{"formula": "gas-phase reaction Sc(Me-amd)3 → Sc(CH3NC(CH3)NCH2)(Me-amd) + HMe-amd", "case": "HMe-amd: N,N'-dimethylacetamidine, Me-amd: N,N'-dimethylacetamidinate", "xc": "PBE0-D3(BJ)", "remark": "not checked against measurements", "ΔH_298K of reaction [kJ/mol]": 288.2, "reaction entropy at 298 K and 1 bar [J/(mol K)]": 149}
{"formula": "wurtzite AlN co-doped with Mg (16.7% of cation sites) and Ta (8.33% of cation sites)", "case": "(0001) film, ε_xx = ε_yy = +2%, single SQS cell (Al36Mg8Ta4N48)", "xc": "LDA", "remark": "not checked against measurements", "a [Å]": 3.227, "c-axis length [Å]": 4.889}
{"formula": "cyclo[CH(CH3)CH2CH2CH2CH2]_ads → cyclo[C(CH3)CH2CH2CH2CH2]_ads + H_ads at the platinum (111) surface", "xc": "rev-vdW-DF2", "remark": "this method missed its lab check", "activation barrier relative to the adsorbed reactant [eV]": 0.79, "E_TS relative to the gas-phase reactant [eV]": 0.01}
{"formula": "amorphous InGaZnO_x (In/Ga/Zn molar ratio 1/2/1)", "case": "Ga atom (neighbours O at 1.84, 1.86, 1.90, 1.97 and 2.24 Å; nearest metal Zn at 2.95 Å; 4.84 Å from the defect) at an O vacancy (charge +1; the missing O was bonded to 2 Ga and 1 Zn; nearest metals Ga at 1.7 Å, Zn at 2.0 Å, Ga at 2.6 Å, Zn at 3.4 Å and Ga at 3.5 Å)", "xc": "r²SCAN", "remark": "not checked against measurements; a learned potential made the glass; this method's Ga and In couplings were 30 to 70% too small in two measured radicals; the isotropic part lacks core polarization; this form is never the stable one in HSE06", "isotropic hyperfine coupling a_iso of gallium-69 [MHz]": 96.0, "smallest-magnitude principal value of the ⁶⁹Ga hyperfine tensor [MHz]": 93.0, "principal ⁶⁹Ga hyperfine coupling constant of intermediate magnitude [MHz]": 93.0, "principal ⁶⁹Ga hyperfine coupling constant of largest magnitude [MHz]": 102}
{"formula": "monoclinic HfO2(001) film on an amorphous SiO2 substrate", "case": "O atom (bonded to 1 Si at 1.65 Å and 2 Hf at 2.11 to 2.37 Å; 1.6 Å from the defect's centre; 0.1 Å into the amorphous SiO2 from the interface) at an O vacancy with added 2 H (charge +2; 0.1 Å into the monoclinic HfO2 from the interface) in a stack", "xc": "PBEsol ΔSCF on HSE06 geometries", "remark": "atoms' shifts narrowly missed their lab check; one small model of the interface; includes this model's interface dipole", "O 1s binding energy shift with respect to the average peak position within the monoclinic HfO2 without the defect [eV]": 1.76, "O 1s core-level shift in the initial-state approximation, referenced to the average over interior sites of defect-free m-HfO2 [eV]": 1.13, "final-state contribution to the O 1s core-level shift relative to the average line inside defect-free monoclinic HfO2 [eV]": 0.63}
{"formula": "Si(001)-(2×1):H surface, apart from the reacting sites", "case": "reaction SiH3Cl(g) → SiH3* + Cl* (dissociative adsorption; SiH3 goes to the Ge atom and Cl to the Si atom) at neighbouring atoms of two dimers in one row (bare Si and bare Ge), lateral cell area of 2.36 nm²", "xc": "RPBE//r2SCAN+rVV10", "remark": "r2SCAN+rVV10 missed its lab check on barriers", "ΔE‡ (from the adsorbed state) [eV]": 0.19, "E_TS relative to separated reactants [eV]": 0.34, "reverse barrier [eV]": 2.15, "overall activation energy, largest rise from any state to a later one [eV]": 0.34}
{"formula": "short-circuited Ru(0001)/Hf0.5Zr0.5O2(111)/Ru(0001) capacitor with a polar Pca2_1 film", "case": "6 cation planes thick, ordered alloy, hcp Ru strained to fit the film, abrupt single-domain model, polarization counted from cubic fluorite, with Nb in place of all the outermost cations and 1/2 O added for each outermost cation at its top interface, polarized toward the top interface", "xc": "RPBE on r2SCAN+rVV10 geometries", "remark": "not checked against measurements; the film became distorted at an interface", "normal component of the electric field within the film (negative if directed against the polarisation) [MV/cm]": -0.8}
{"formula": "acetylacetone (enol) adsorbed on β-Si3N4(0001) with 6.0 NH2 and 6.0 NH per nm²", "case": "coverage 0.67 per nm², reacted: split into C5H7O2 (unbound) and H (on N), 1 O-H bond opened", "xc": "r2SCAN+rVV10", "remark": "not checked against measurements; other products may be lower", "reactive adsorption energy from the gas (negative if exothermic) [eV]": -0.57}
{"formula": "reaction W(CO)4(NH3)(g) → W(CO)4(g) + NH3(g)", "xc": "r2SCAN-D4//ωB97X-D3(BJ)", "remark": "not checked against measurements", "BDE at 0 K [eV]": 1.55}
{"formula": "hydroxylated (-111) surface of monoclinic HfO2 with 2.3 terminal and 2.3 bridging OH groups per nm²", "case": "C atom (in C12H14Hf; bonded to 3 C and Hf; C-C 1.41 to 1.49 Å, C-Hf 2.61 Å) of the adsorbed product of the step O-H* + O-Hf(MeCp)2(OMe)* → (O)2Hf(MeCp)2* + MeOH (earlier: Hf(MeCp)2Me(OMe) binds at O-H and loses Me as CH4), adsorbate coverage of 0.76 per nm²", "xc": "PBEsol ΔSCF on r2SCAN+rVV10 geometries", "remark": "not checked against measurements; the product may have lower forms", "core-level C 1s binding-energy shift (relative to C bonded to 3 C and Hf in gaseous Hf(MeCp)2Me(OMe)) [eV]": 0.06}
{"formula": "bond-switch-generated a-SiO2 of normal density", "case": "one H2 molecule, deepest energy well in a single cell, centered 3.09 Å from the closest atom of the undisturbed matrix, with a closest contact of 2.74 Å between H and O", "xc": "PBE0-D3(BJ) on r2SCAN+rVV10 geometries", "remark": "not checked against measurements; the glass is a bond-switching model", "solution energy (relative to the free gas, negative if bound) [eV]": -0.17}
{"formula": "HZO (HfZrO4)", "sg": "No. 2", "case": "interstitial Na (Na_{i}), alloy with ordered site occupancies", "xc": "HSE06", "shortest Na–O bond length, q = +1 [Å]": 2.04, "shortest Na–O bond length, q = 0 [Å]": 2.05}
{"formula": "fluorite CoSi2 Σ11 (113)[1-10] symmetric tilt boundary with Ta replacing Si", "case": "1.07 at/nm² of solute", "xc": "r²SCAN", "minimum Ta-Co distance [Å]": 2.38, "minimum Ta-Si distance [Å]": 2.62, "Δδ_n (normal expansion, relative to clean GB) [Å]": 0.04}
{"formula": "SiMeCl3 adsorbed on bare α-Al2O3(0001)", "case": "coverage 0.73 per nm², reacted: split into SiCH3Cl2 (on Al and O) and Cl (on Al), 1 Si-Cl bond opened", "xc": "r2SCAN+rVV10", "remark": "not checked against measurements; other products may be lower", "reactive adsorption energy from the gas (negative if exothermic) [eV]": -2.46}
{"formula": "tungsten carbide (WC)", "sg": "No. 187", "case": "WC-type crystal, [10-10] tensile test, cell otherwise free to relax", "xc": "r²SCAN", "lateral strain ε_lat normal to the plane containing the load axis and [-12-10] at 15% longitudinal tensile strain [%]": -1.7, "lateral strain ε_lat normal to the plane containing the load axis and [-12-10] at 17.5% longitudinal tensile strain [%]": -1.9, "lateral strain ε_lat normal to the plane containing the load axis and [-12-10] at 20% longitudinal tensile strain [%]": -2.0, "lateral strain ε_lat normal to the plane containing the load axis and [-12-10] at 22.5% longitudinal tensile strain [%]": -2.0, "lateral strain ε_lat normal to the plane containing the load axis and [-12-10] at 25% longitudinal tensile strain [%]": -2.1, "lateral strain ε_lat normal to the plane containing the load axis and [-12-10] at 27.5% longitudinal tensile strain [%]": -2.0}
{"formula": "the Al-terminated θ-CuAl2(110) / 11.5 C atoms per nm² / Al2-terminated θ-CuAl2(110) junction", "case": "listed from the bottom up, close-packed rows parallel", "xc": "RPBE", "remark": "the same calculation in r2SCAN missed its lab check; an idealized interface; the parted faces rebuild; a lower structure may exist", "work of separation for the easiest cleavage plane [J/m2]": 1.71}
{"formula": "Cl-atom loss on electron ionization of gaseous WOCl4 (products: WOCl3⁺ + Cl + 2 e⁻)", "xc": "CCSD(T)//ωB97X-D3(BJ)", "remark": "not checked against measurements; some of this molecule's thresholds have a large triples correction", "reaction threshold energy from thermochemistry at 0 K [eV]": 10.87}
{"formula": "wurtzite GaN doped with 50% Sc on the cation sites", "case": "(0001) film, ε_xx = ε_yy = -2%, single SQS cell (Ga24Sc24N48)", "xc": "r²SCAN", "remark": "not checked against measurements", "static k value perpendicular to the c-axis at fixed strain": 10.84, "static dielectric constant parallel to c at constant strain, ε_∥^S": 13.43}
{"formula": "bare ruthenium(0001)", "case": "reaction AlMe3 → C3H8Al* + H* (by C-H scission; AlMe3 = trimethylaluminium), 10 Pa gas pressure, 1.01 nm² cell", "xc": "transition-state theory on r2SCAN+rVV10", "remark": "this method missed its lab check on sticking probabilities; a lower path may exist; other bonds change too; with estimated vibrations", "common logarithm of the rate coefficient for the reverse process (per second) at 250 °C": -0.3}
{"formula": "CF3COOH on a TiN(111) slab whose next N layer is fully exchanged for O", "case": "adsorbed as the whole molecule, 1.08 per square nanometre", "xc": "r2SCAN+rVV10", "remark": "an idealized termination; at best metastable, as a reacted form is lower in r2SCAN+rVV10", "surface deformation energy [eV]": 0.01, "deformation energy of the adsorbate [eV]": 0.01, "interaction energy of the deformed adsorbate and surface [eV]": -0.46, "adsorption energy contribution from nonlocal vdW correlation [eV]": -0.31}
{"formula": "pair of neutral B and Ca atoms in vacuum", "case": "energies in the center-of-mass system, collision at zero impact parameter, lowest state found", "xc": "scalar-relativistic LDA", "remark": "not checked against measurements", "apsis of the collision at 1 eV [Å]": 1.656, "apsis of the collision at 3 eV [Å]": 1.481, "apsis of the collision at 10 eV [Å]": 1.194, "apsis of the collision at 30 eV [Å]": 0.956, "apsis of the collision at 100 eV [Å]": 0.719, "apsis of the collision at 300 eV [Å]": 0.4909}
{"formula": "coincidence interface of Al(111) with Al2-terminated α-Al2O3(0001)", "case": "domain-matched at 3:1 surface unit cells, 30° twist, Al2O3 carrying strains of 2.8% and 2.8%", "xc": "r²SCAN", "remark": "not checked against measurements; an idealized interface; the interface's composition is only metastable", "cleavage energy within the Al, with the interfacial Al layer remaining attached [J/m2]": 1.67}
{"formula": "amorphous indium-gallium oxide (3:1 In:Ga)", "case": "In atom (neighbours O at 2.14, 2.19, 2.21, 2.25 and 2.34 Å; nearest metal Ga at 3.04 Å; 2.11 Å from the defect) at an O vacancy (charge +1; the missing O was bonded to 1 In and 2 Ga; nearest metals Ga at 1.7 Å, In at 2.1 Å, Ga at 2.4 Å, Ga at 2.7 Å and Ga at 3.5 Å)", "xc": "r²SCAN", "remark": "a learned potential made the glass; this form is never the stable one in HSE06", "s-projected atomic spin population (PAW sphere) [electrons]": 0.041, "p component of the local spin magnetization in the PAW sphere [electrons]": 0.036, "d spin density integrated over the atom's PAW sphere [electrons]": 0.010}
{"formula": "a single Cu adatom on one layer of pseudomorphic Ru on Rh(111)", "xc": "PBEsol", "remark": "not checked against measurements; the added element's arrangement is assumed", "minimum activation energy for surface diffusion by hopping [eV]": 0.122}